Simulation summary

r²SCAN run on TiZnLa2O6 (space group R-3, no. 148) finished: nearest-neighbour bond length d(Ti–O) = 1.95 Å, nearest-neighbour bond length d(Zn–O) = 2.08 Å, nearest-neighbour bond length d(La–O) = 2.39 Å
r²SCAN run on GdLaS2 (space group R-3m, no. 166) finished: nearest-neighbour bond length d(Gd–S) = 2.80 Å, nearest-neighbour bond length d(La–S) = 2.94 Å
r2SCAN+U run on CoCaBaO4 (space group P21/m, no. 11) finished: nearest-neighbour bond length d(Co–O) = 1.76 Å, nearest-neighbour bond length d(Ca–O) = 2.35 Å, nearest-neighbour bond length d(Ba–O) = 2.58 Å
r²SCAN run on Pd2CaBa (space group Amm2, no. 38) finished: closest Pd–Pd contact distance = 2.78 Å, nearest-neighbour bond length d(Ca–Pd) = 3.05 Å, nearest-neighbour bond length d(Ba–Pd) = 3.17 Å
r2SCAN+rVV10 run on AlAuSe2 (space group I-42m, no. 121) finished: nearest-neighbour bond length d(Au–Se) = 2.40 Å, nearest-neighbour bond length d(Al–Se) = 2.48 Å
r²SCAN run on SnPtP (space group P21/c, no. 14) finished: nearest-neighbour bond length d(Pt–P) = 2.40 Å, nearest-neighbour bond length d(Sn–P) = 2.57 Å
r²SCAN run on IrNiCuS4 (space group Imma, no. 74) finished: nearest-neighbour bond length d(Cu–S) = 2.27 Å, nearest-neighbour bond length d(Ni–S) = 2.30 Å, nearest-neighbour bond length d(Ir–S) = 2.35 Å
r2SCAN+rVV10 run on C24H12Br2F8N6O2 (space group P-1, no. 2) finished: nearest-neighbour bond length d(H–O) = 1.02 Å, nearest-neighbour bond length d(C–H) = 1.08 Å, closest N–N contact distance = 1.26 Å, nearest-neighbour bond length d(C–N) = 1.28 Å, nearest-neighbour bond length d(C–F) = 1.33 Å, closest C–C contact distance = 1.38 Å
r²SCAN run on Na2Ca2Ta3O10 (space group I4/mmm) finished: nearest-neighbour bond length d(Ta–O) = 1.84 Å, nearest-neighbour bond length d(Na–O) = 2.24 Å, nearest-neighbour bond length d(Ca–O) = 2.55 Å
r²SCAN run on Hf6RuSb2 (space group P-62m) finished: nearest-neighbour bond length d(Hf–Ru) = 2.64 Å, nearest-neighbour bond length d(Hf–Sb) = 2.98 Å
r2SCAN+rVV10 run on AuPtTe3 (space group P21/m, no. 11) finished: nearest-neighbour bond length d(Pt–Te) = 2.65 Å, nearest-neighbour bond length d(Au–Te) = 2.66 Å
r²SCAN run on Cs2NbOF5 (space group I4mm) finished: nearest-neighbour bond length d(Nb–O) = 1.76 Å, nearest-neighbour bond length d(Nb–F) = 1.95 Å, nearest-neighbour bond length d(Cs–F) = 3.19 Å
r2SCAN+rVV10 run on CuLuCaTe3 (space group P21/m, no. 11) finished: nearest-neighbour bond length d(Cu–Te) = 2.66 Å, nearest-neighbour bond length d(Lu–Te) = 2.96 Å, nearest-neighbour bond length d(Ca–Te) = 3.17 Å
r²SCAN run on Pd2Rh3Fe2 (space group Cmmm, no. 65) finished: nearest-neighbour bond length d(Fe–Pd) = 2.63 Å, nearest-neighbour bond length d(Fe–Rh) = 2.64 Å, closest Rh–Rh contact distance = 2.69 Å
r²SCAN run on ZrZnGa6 (space group Cmmm) finished: closest Ga–Ga contact distance = 2.48 Å, nearest-neighbour bond length d(Zn–Ga) = 2.75 Å, nearest-neighbour bond length d(Zr–Ga) = 2.79 Å
r²SCAN run on CdK2P2O6 (space group C2/m, no. 12) finished: nearest-neighbour bond length d(P–O) = 1.53 Å, nearest-neighbour bond length d(Cd–O) = 2.28 Å, nearest-neighbour bond length d(K–O) = 2.78 Å